First-principles data

Ir on Si's site in α-quartz SiO2 (space group P3221) (net spin 1 μB at charge +2 and 0 μB at charge +1) was studied in r²SCAN (remark: one charge would lose its carrier to a band; this method missed its lab check), where its transition level above valence band (+2/+1) equals -0.31 eV and its transition level below conduction band (+2/+1) equals 6.92 eV. N incorporated on the F sublattice in rhombohedral YOF was studied in r²SCAN with HSE06 band edges (remark: the host's gap may be too narrow), where its transition level above valence band (+3/+2) equals 1.35 eV, its transition level below conduction band (+3/+2) equals 5.28 eV, its transition level above valence band (+2/+1) equals 2.02 eV, its transition level below conduction band (+2/+1) equals 4.61 eV, its transition level above valence band (+1/-1) equals 2.77 eV and its transition level below conduction band (+1/-1) equals 3.86 eV.